Q: What does ωB97X-D3(BJ) give for the gas-phase abstraction Co(Me-amd)2 + OH → Co(CH3NC(CH2)NCH3)(Me-amd) + H2O (Me-amd: N,N'-dimethylacetamidinate)?
A: The activation entropy at 298 K and 1 bar (from separated reactants, quintet path) is -143.2 J/(mol K) and the zero-point contribution to the activation enthalpy (from separated reactants, quintet path) is -4.0 kJ/mol.

Task: estimate the ωB97X-D3(BJ) result for the gas-phase protolysis SiH2Cl2 + CH3CH2OH → SiH2ClOCH2CH3 + HCl.
Answer: S(TS) − S(separated reactants) at 298 K and 1 bar on the singlet spin surface -172.8 J/(mol K) and change in zero-point energy on going from the free reactants to the singlet transition state 0.6 kJ/mol

Task: estimate the ωB97X-D3(BJ) result for the protonolysis reaction SiF(OH)3(g) + H2O(g) → Si(OH)4(g) + HF(g).
Answer: S(TS) − S(separated reactants) at 298 K and 1 bar on the singlet spin surface -171.5 J/(mol K) and change in zero-point energy on going from the free reactants to the singlet transition state 8.6 kJ/mol

Q: What does ωB97X-D3(BJ) give for the protonolysis reaction SnH2(CH3)2(g) + H2(g) → SnH3(CH3)(g) + CH4(g)?
A: The S(TS) − S(separated reactants) at 298 K and 1 bar on the singlet spin surface is -111.1 J/(mol K) and the change in zero-point energy on going from the free reactants to the singlet transition state is 5.9 kJ/mol.